First-principles data

compound	symmetry	theory	bulk modulus [GPa]
TiAg	R-3m	PET-OMat-S (machine-learned potential)	103